DFT results

Compound  Case  Theory  Remark  Log10 of the forward rate constant in s⁻¹ (200 °C)  Log10 of the forward rate constant in s⁻¹ (300 °C)  Log10 of the forward rate constant in s⁻¹ (400 °C)  Log10 of the backward rate constant in s⁻¹ (300 °C, per site at unit coverages)
H loss from adsorbed CHCCHCC to give CCCHCC* and H* on the Al/Co termination of CoAl(110) after preadsorption of 4.4 O atoms nm⁻²  simulation cell of 0.91 nm² in the surface plane  harmonic transition-state theory on rev-vdW-DF2  this method missed its lab check on clean surfaces' barriers; the layer rearranges into a lower form than its reference; counts from the reactant's rearranged layer  7.9  8.9  9.6  4.9